Within B3LYP-D4/C-PCM, the second transition state in the aqueous cleavage of the Ge-O bond of Ge(OH)3-OSiH3 (a cluster model of SiGe's oxide) by HCl (3 further explicit waters, etchant at 1 mol/L, its parts already together, associative path; at this point: 2 H transfers) is found to have a Ge(central)–O(leaving) bond length of 1.966 Å and an imaginary frequency (absolute value) of 572 cm^-1. Within B3LYP-D4/C-PCM, the fourth transition state in the aqueous cleavage of the Ge-O bond of GeF3-OSiH3 (a cluster model of SiGe's oxide) by HF with H3O⁺ (3 further explicit waters, etchant at 1 mol/L, its parts already together, associative path; at this point: Ge-O breaks) (remark: the vibrations don't confirm a saddle) is found to have a Ge(central)–O(leaving) bond length of 3.182 Å and an imaginary frequency (absolute value) of 28 cm^-1.